We ran DFT-r2SCAN on niobium tungsten antimonide (Nb14WSb) (Cmmm) and found that its bare Drude plasma energy is 4.79 eV, its lowest of the three principal unscreened plasma energies is 3.66 eV, its first (lowest) plasmon energy is 21.35 eV, its quasi-static Q_LSPR (−ε_1/ε_2) at 633 nm is 0.26, its solar absorptance of an opaque sample is 33 % and its visible transmittance T_vis at a film thickness of 10 nm is 20 %.

We ran DFT-r2SCAN on calcium zinc germanide (CaZn11Ge) (C2/m) and found that its bare Drude plasma energy is 5.71 eV, its lowest of the three principal unscreened plasma energies is 5.04 eV, its first (lowest) plasmon energy is 12.34 eV, its quasi-static Q_LSPR (−ε_1/ε_2) at 633 nm is 0.72, its solar absorptance of an opaque sample is 23 % and its visible transmittance T_vis at a film thickness of 10 nm is 12 %.

We ran DFT-r2SCAN on CoNi intermetallic (C2/m) and found that its bare Drude plasma energy is 7.07 eV, its lowest of the three principal unscreened plasma energies is 6.83 eV, its first (lowest) plasmon energy is 11.83 eV, its quasi-static Q_LSPR (−ε_1/ε_2) at 633 nm is 0.46, its solar absorptance of an opaque sample is 28 % and its visible transmittance T_vis at a film thickness of 10 nm is 19 %.

When Sr3Ga11 intermetallic (Immm) is calculated with DFT-r2SCAN, the bare Drude plasma energy is 4.83 eV, the lowest of the three principal unscreened plasma energies is 4.11 eV, the first (lowest) plasmon energy is 12.86 eV, the quasi-static Q_LSPR (−ε_1/ε_2) at 633 nm is 0.20, the solar absorptance of an opaque sample is 32 % and the visible transmittance T_vis at a film thickness of 10 nm is 17 %.

We ran DFT-r2SCAN on Hf6RuIr5 intermetallic (P2/m) and found that its bare Drude plasma energy is 3.91 eV, its lowest of the three principal unscreened plasma energies is 3.24 eV, its first (lowest) plasmon energy is 15.89 eV, its solar absorptance of an opaque sample is 44 %, its visible transmittance T_vis at a film thickness of 10 nm is 24 % and its width of the energy range where the principal components of Re ε differ in sign is 0.00 eV.

We ran DFT-r2SCAN on TaNb2Au2 intermetallic (I4/mmm) and found that its bare Drude plasma energy is 4.19 eV, its lowest of the three principal unscreened plasma energies is 3.27 eV, its first (lowest) plasmon energy is 14.14 eV, its solar absorptance of an opaque sample is 42 %, its visible transmittance T_vis at a film thickness of 10 nm is 17 % and its width of the energy range where the principal components of Re ε differ in sign is 0.00 eV.

When CaYPd4In2 intermetallic (P-6m2) is calculated with DFT-r2SCAN, the bare Drude plasma energy is 5.31 eV, the lowest of the three principal unscreened plasma energies is 3.88 eV, the first (lowest) plasmon energy is 10.87 eV, the quasi-static Q_LSPR (−ε_1/ε_2) at 633 nm is 0.70, the solar absorptance of an opaque sample is 34 % and the visible transmittance T_vis at a film thickness of 10 nm is 45 %.

We ran DFT-r2SCAN on Ca4IrZn intermetallic (C2/c) and found that its bare Drude plasma energy is 2.68 eV, its lowest of the three principal unscreened plasma energies is 2.31 eV, its first (lowest) plasmon energy is 10.14 eV, its quasi-static Q_LSPR (−ε_1/ε_2) at 633 nm is 0.73, its solar absorptance of an opaque sample is 37 % and its visible transmittance T_vis at a film thickness of 10 nm is 43 %.

When YIrGa4 (Pmma) is calculated with DFT-r2SCAN, the bare Drude plasma energy is 2.93 eV, the lowest of the three principal unscreened plasma energies is 2.82 eV, the first (lowest) plasmon energy is 14.86 eV, the solar absorptance of an opaque sample is 44 %, the visible transmittance T_vis at a film thickness of 10 nm is 15 % and the width of the energy range where the principal components of Re ε differ in sign is 0.00 eV.

We ran DFT-r2SCAN on SrZrPt2Ga2 (P-3m1) and found that its bare Drude plasma energy is 4.12 eV, its lowest of the three principal unscreened plasma energies is 3.04 eV, its first (lowest) plasmon energy is 13.11 eV, its solar absorptance of an opaque sample is 48 %, its visible transmittance T_vis at a film thickness of 10 nm is 33 % and its width of the energy range where the principal components of Re ε differ in sign is 0.01 eV.

We ran DFT-r2SCAN on lanthanum palladium selenide (LaPd3Se4) (Pm-3n) and found that its bare Drude plasma energy is 2.43 eV, its first (lowest) plasmon energy is 15.83 eV, its solar absorptance of an opaque sample is 61 %, its visible transmittance T_vis at a film thickness of 10 nm is 35 % and its mean imaginary part of the interband dielectric function from 800 to 2500 nm is 8.8.

When PdPt2Cu (Imma) is calculated with DFT-r2SCAN, the bare Drude plasma energy is 6.74 eV, the lowest of the three principal unscreened plasma energies is 6.26 eV, the quasi-static Q_LSPR (−ε_1/ε_2) at 633 nm is 1.0, the solar absorptance of an opaque sample is 22 %, the visible transmittance T_vis at a film thickness of 10 nm is 23 % and the width of the energy range where the principal components of Re ε differ in sign is 0.00 eV.

We ran DFT-r2SCAN on hafnium zirconium oxide (Hf2ZrO) (Pnna) and found that its bare Drude plasma energy is 2.91 eV, its lowest of the three principal unscreened plasma energies is 1.80 eV, its first (lowest) plasmon energy is 15.74 eV, its solar absorptance of an opaque sample is 48 %, its visible transmittance T_vis at a film thickness of 10 nm is 25 % and its width of the energy range where the principal components of Re ε differ in sign is 0.00 eV.

When LaSc4Au5 intermetallic (P4/mmm) is calculated with DFT-r2SCAN, the bare Drude plasma energy is 4.66 eV, the lowest of the three principal unscreened plasma energies is 2.31 eV, the first (lowest) plasmon energy is 11.82 eV, the quasi-static Q_LSPR (−ε_1/ε_2) at 633 nm is 0.32, the solar absorptance of an opaque sample is 40 % and the visible transmittance T_vis at a film thickness of 10 nm is 45 %.

We ran DFT-r2SCAN on MgZrBi intermetallic (P4/nmm) and found that its bare Drude plasma energy is 2.89 eV, its lowest of the three principal unscreened plasma energies is 0.67 eV, its first (lowest) plasmon energy is 15.41 eV, its solar absorptance of an opaque sample is 55 %, its visible transmittance T_vis at a film thickness of 10 nm is 20 % and its width of the energy range where the principal components of Re ε differ in sign is 0.34 eV.

We ran DFT-r2SCAN on Zr3Rh5 intermetallic (Cmmm) and found that its bare Drude plasma energy is 3.41 eV, its lowest of the three principal unscreened plasma energies is 3.21 eV, its first (lowest) plasmon energy is 10.21 eV, its solar absorptance of an opaque sample is 43 %, its visible transmittance T_vis at a film thickness of 10 nm is 21 % and its width of the energy range where the principal components of Re ε differ in sign is 0.00 eV.

We ran DFT-r2SCAN on lanthanum yttrium iridium germanide (La2YIr4Ge3) (P-4m2) and found that its bare Drude plasma energy is 3.19 eV, its lowest of the three principal unscreened plasma energies is 3.08 eV, its first (lowest) plasmon energy is 14.91 eV, its solar absorptance of an opaque sample is 52 %, its visible transmittance T_vis at a film thickness of 10 nm is 25 % and its width of the energy range where the principal components of Re ε differ in sign is 0.00 eV.

We ran DFT-r2SCAN on hafnium nickel phosphide (HfNiP) (P-6m2) and found that its bare Drude plasma energy is 4.65 eV, its lowest of the three principal unscreened plasma energies is 4.57 eV, its first (lowest) plasmon energy is 20.60 eV, its solar absorptance of an opaque sample is 53 %, its visible transmittance T_vis at a film thickness of 10 nm is 35 % and its width of the energy range where the principal components of Re ε differ in sign is 0.00 eV.

We ran DFT-r2SCAN on actinium rhenium hydride (AcReH9) (P6_3/mmc) and found that its bare Drude plasma energy is 2.00 eV, its lowest of the three principal unscreened plasma energies is 0.74 eV, its first (lowest) plasmon energy is 1.53 eV, its interband absorption onset energy is 0.52 eV, its width of the transparency window above the plasmon is 1.82 eV and its solar absorptance of an opaque sample is 73 %.

We ran DFT-r2SCAN on Y2InGe (P21/m) and found that its bare Drude plasma energy is 3.26 eV, its lowest of the three principal unscreened plasma energies is 1.98 eV, its first (lowest) plasmon energy is 13.58 eV, its solar absorptance of an opaque sample is 53 %, its visible transmittance T_vis at a film thickness of 10 nm is 32 % and its width of the energy range where the principal components of Re ε differ in sign is 0.00 eV.

We ran DFT-r2SCAN on SrMg3Zn3 intermetallic (P6_3/m) and found that its bare Drude plasma energy is 4.13 eV, its lowest of the three principal unscreened plasma energies is 3.99 eV, its first (lowest) plasmon energy is 11.10 eV, its quasi-static Q_LSPR (−ε_1/ε_2) at 633 nm is 1.0, its solar absorptance of an opaque sample is 24 % and its visible transmittance T_vis at a film thickness of 10 nm is 22 %.

When LaCu4Zn2 intermetallic (I4/mmm) is calculated with DFT-r2SCAN, the bare Drude plasma energy is 4.96 eV, the lowest of the three principal unscreened plasma energies is 4.75 eV, the first (lowest) plasmon energy is 12.74 eV, the quasi-static Q_LSPR (−ε_1/ε_2) at 633 nm is 0.39, the solar absorptance of an opaque sample is 36 % and the visible transmittance T_vis at a film thickness of 10 nm is 26 %.

When Mg8ZnGa2 intermetallic (Immm) is calculated with DFT-r2SCAN, the bare Drude plasma energy is 5.35 eV, the lowest of the three principal unscreened plasma energies is 5.24 eV, the first (lowest) plasmon energy is 11.92 eV, the quasi-static Q_LSPR (−ε_1/ε_2) at 633 nm is 0.66, the solar absorptance of an opaque sample is 25 % and the visible transmittance T_vis at a film thickness of 10 nm is 10 %.

We ran DFT-r2SCAN on Y6CuAl5 intermetallic (Cmmm) and found that its bare Drude plasma energy is 2.97 eV, its lowest of the three principal unscreened plasma energies is 2.81 eV, its first (lowest) plasmon energy is 13.41 eV, its solar absorptance of an opaque sample is 45 %, its visible transmittance T_vis at a film thickness of 10 nm is 19 % and its width of the energy range where the principal components of Re ε differ in sign is 0.00 eV.

We ran DFT-r2SCAN on ordered LaGa0.5Al0.5 (Amm2) and found that its bare Drude plasma energy is 2.48 eV, its lowest of the three principal unscreened plasma energies is 2.10 eV, its first (lowest) plasmon energy is 12.04 eV, its solar absorptance of an opaque sample is 46 %, its visible transmittance T_vis at a film thickness of 10 nm is 20 % and its width of the energy range where the principal components of Re ε differ in sign is 0.00 eV.

When KYCu2P2 (P-3m1) is calculated with DFT-r2SCAN, the bare Drude plasma energy is 1.90 eV, the lowest of the three principal unscreened plasma energies is 0.18 eV, the first (lowest) plasmon energy is 0.68 eV, the width of the transparency window above the plasmon is 0.82 eV, the solar absorptance of an opaque sample is 64 % and the visible transmittance T_vis at a film thickness of 10 nm is 33 %.

We ran DFT-r2SCAN on Ni9CuZn2 intermetallic (P4/mmm) and found that its bare Drude plasma energy is 5.31 eV, its lowest of the three principal unscreened plasma energies is 5.25 eV, its first (lowest) plasmon energy is 10.96 eV, its quasi-static Q_LSPR (−ε_1/ε_2) at 633 nm is 0.61, its solar absorptance of an opaque sample is 29 % and its visible transmittance T_vis at a film thickness of 10 nm is 26 %.

When calcium iridium phosphide (CaIr5P2) (Immm) is calculated with DFT-r2SCAN, the bare Drude plasma energy is 3.87 eV, the lowest of the three principal unscreened plasma energies is 3.22 eV, the first (lowest) plasmon energy is 20.81 eV, the solar absorptance of an opaque sample is 44 %, the visible transmittance T_vis at a film thickness of 10 nm is 18 % and the width of the energy range where the principal components of Re ε differ in sign is 0.00 eV.

We ran DFT-r2SCAN on La3Au4Ga2 intermetallic (C2/m) and found that its bare Drude plasma energy is 3.59 eV, its lowest of the three principal unscreened plasma energies is 3.27 eV, its first (lowest) plasmon energy is 12.35 eV, its quasi-static Q_LSPR (−ε_1/ε_2) at 633 nm is 0.47, its solar absorptance of an opaque sample is 40 % and its visible transmittance T_vis at a film thickness of 10 nm is 34 %.

We ran DFT-r2SCAN on Ni4RuGa5 intermetallic (P4/mmm) and found that its bare Drude plasma energy is 5.46 eV, its lowest of the three principal unscreened plasma energies is 3.94 eV, its first (lowest) plasmon energy is 19.15 eV, its quasi-static Q_LSPR (−ε_1/ε_2) at 633 nm is 0.05, its solar absorptance of an opaque sample is 41 % and its visible transmittance T_vis at a film thickness of 10 nm is 35 %.

We ran DFT-r2SCAN on Au9Ga2Bi (P6/mmm) and found that its bare Drude plasma energy is 5.35 eV, its first (lowest) plasmon energy is 11.40 eV, its quasi-static Q_LSPR (−ε_1/ε_2) at 633 nm is 0.92, its solar absorptance of an opaque sample is 28 %, its visible transmittance T_vis at a film thickness of 10 nm is 22 % and its width of the energy range where the principal components of Re ε differ in sign is 0.00 eV.

We ran DFT-r2SCAN on Sc2Zn intermetallic (Pnma) and found that its bare Drude plasma energy is 1.66 eV, its lowest of the three principal unscreened plasma energies is 1.44 eV, its first (lowest) plasmon energy is 13.34 eV, its quasi-static Q_LSPR (−ε_1/ε_2) at 633 nm is 0.17, its solar absorptance of an opaque sample is 44 % and its visible transmittance T_vis at a film thickness of 10 nm is 29 %.